Q: What does r²SCAN+rVV10 give for rhombohedral ZrSiC2 [R3m]?
A: The formation energy is 0.30 eV per atom.

Task: estimate the HISS result for La6Mn2InGaS14 [P3] (spins ferromagnetic).
Answer: volume 23.5 Å³ per atom